Compound  Symmetry  Theory  Result
La3GaN  Imma  r²SCAN+rVV10  ρλ along the worst axis 22.7 ×10⁻¹⁶ Ω m²
Sc3AsP2  Pnma  r2SCAN  ρλ along the worst axis 57.7 ×10⁻¹⁶ Ω m²
Cu5Ge4  C2  r2SCAN  ρλ along the worst axis 15.0 ×10⁻¹⁶ Ω m²
ZnRh$_{4}$Y$_{3}$  R$\bar{3}$m, #166  r2SCAN  ρλ along the worst axis 16.9 ×10⁻¹⁶ Ω m²
BaSrCu2P2  P-3m1  r2SCAN  ρλ along the worst axis 278 ×10⁻¹⁶ Ω m²
AuPdCaGe$_{2}$  I$\bar{4}$m2, #119  r2SCAN  ρλ along the worst axis 14.1 ×10⁻¹⁶ Ω m²
Ag$_{2}$Mg$_{3}$Y$_{3}$  P$\bar{6}$2m, #189  r2SCAN  ρλ along the worst axis 21.5 ×10⁻¹⁶ Ω m²
InZrS2  R3m  r2SCAN  ρλ along the worst axis 83.9 ×10⁻¹⁶ Ω m²
Fe$_{4}$YSi$_{2}$  Pnnm, #58  r2SCAN  ρλ along the worst axis 21.6 ×10⁻¹⁶ Ω m²; degree of transport spin polarisation 66 %
MgCa$_{4}$Ba  Pmma, #51  r2SCAN  ρλ along the worst axis 70.8 ×10⁻¹⁶ Ω m²; degree of transport spin polarisation -21 %
CuRhLa$_{2}$  P2$_{1}$/m, #11  r2SCAN  ρλ along the worst axis 20.3 ×10⁻¹⁶ Ω m²
Zn$_{4}$Ag$_{4}$La$_{3}$  Immm, #71  r2SCAN  ρλ along the worst axis 17.0 ×10⁻¹⁶ Ω m²
Ta4FePt  P4/mcc  r2SCAN  ρλ along the worst axis 18.7 ×10⁻¹⁶ Ω m²; degree of transport spin polarisation 23 %
CoFe$_{2}$  I4/mmm, #139  r2SCAN  ρλ along the worst axis 11.4 ×10⁻¹⁶ Ω m²; degree of transport spin polarisation 70 %
Co$_{2}$La$_{8}$Sr  C2/m, #12  r2SCAN  ρλ along the worst axis 37.2 ×10⁻¹⁶ Ω m²
Zn$_{4}$AgPd$_{3}$Sr$_{2}$  P$\bar{4}$m2, #115  r2SCAN  ρλ along the worst axis 27.2 ×10⁻¹⁶ Ω m²
TbNiGa2  Cmcm, No. 63  r2SCAN  ρλ along the worst axis 25.5 ×10⁻¹⁶ Ω m²
CuSc$_{2}$B$_{6}$  Pbam, #55  r2SCAN  ρλ along the worst axis 39.5 ×10⁻¹⁶ Ω m²
Nb$_{2}$BN  Cmcm, #63  r2SCAN  ρλ along the worst axis 28.3 ×10⁻¹⁶ Ω m²
Zn$_{2}$AuNb  P4/mmm, #123  r2SCAN  ρλ along the worst axis 17.5 ×10⁻¹⁶ Ω m²
Ca5Pt2Sb  I4/mcm  r2SCAN  ρλ along the worst axis 47.0 ×10⁻¹⁶ Ω m²
Ca2NiRhSi2  P-4m2  r2SCAN  ρλ along the worst axis 25.1 ×10⁻¹⁶ Ω m²; degree of transport spin polarisation 12 %
In$_{8}$ZnMg$_{2}$  P4/mmm, #123  r2SCAN  ρλ along the worst axis 11.6 ×10⁻¹⁶ Ω m²
HfSc$_{2}$Y  C2/m, #12  r2SCAN  ρλ along the worst axis 42.4 ×10⁻¹⁶ Ω m²
NbMnAl2  P4/mmm  r2SCAN  ρλ along the worst axis 16.9 ×10⁻¹⁶ Ω m²; degree of transport spin polarisation 4 %
WRuPt4  C2/m  r2SCAN  ρλ along the worst axis 12.0 ×10⁻¹⁶ Ω m²; degree of transport spin polarisation 5 %
Zn$_{2}$Hf$_{3}$Mg$_{2}$  Cmmm, #65  r2SCAN  ρλ along the worst axis 34.0 ×10⁻¹⁶ Ω m²
Ni$_{2}$Te$_{3}$Se  C2/m, #12  r²SCAN+rVV10  ρλ along the worst axis 17.5 ×10⁻¹⁶ Ω m²
AcFeCoB2  I-4m2  r2SCAN  ρλ along the worst axis 30.3 ×10⁻¹⁶ Ω m²; degree of transport spin polarisation 43 %
Zr$_{2}$CrNa$_{3}$S$_{6}$  C2/m, #12  r2SCAN  ρλ along the worst axis 236 ×10⁻¹⁶ Ω m²; degree of transport spin polarisation -100 %
Mn$_{5}$Nb$_{4}$Ti  P4/mmm, #123  r2SCAN  ρλ along the worst axis 16.2 ×10⁻¹⁶ Ω m²
V6Mo5Co  Immm  r2SCAN  ρλ along the worst axis 10.6 ×10⁻¹⁶ Ω m²; degree of transport spin polarisation -22 %